4H-SiC (space group P6₃mc) with 1.56% of the C atoms replaced by N (7.6×10²⁰ cm⁻³), ordered array of neutral impurities on quasi-cubic (k) sites, 4 nearest-neighbor Si, pure host's r2SCAN lattice, local symmetry 3m, spin-orbit coupling neglected
functional: TASK on r2SCAN geometries
remark: not checked against measurements; another form is close in energy, and other methods may prefer it
Fermi level above the conduction band edge (undoped host with as many electrons in jellium): 0.337 eV

heavily doped SiGe (F-43m) with 1.56% substitution of Ge by Bi ([Bi] = 3.7×10²⁰ cm⁻³), periodically doped ordered alloy, neutral impurities, r2SCAN cell parameters from before doping, excluding SOC
functional: LAK on r2SCAN geometries
remark: not checked against measurements
Fermi level above the conduction band edge: 0.116 eV

Si (Fd-3m) with As on 3.12% of the Si sites (1.5×10²¹ cm⁻³), periodic array of neutral dopants, at the undoped r2SCAN lattice, no spin-orbit coupling
functional: LAK on r2SCAN geometries
remark: not checked against measurements
Fermi level above the conduction band edge: 0.336 eV

heavily doped SiGe (F-43m) with 1.56% substitution of Si by Sb ([Sb] = 3.7×10²⁰ cm⁻³), periodically doped ordered alloy, neutral impurities, r2SCAN cell parameters from before doping, excluding SOC
functional: TASK on r2SCAN geometries
remark: not checked against measurements
Fermi level above the conduction band edge (undoped host with as many electrons in jellium): 0.148 eV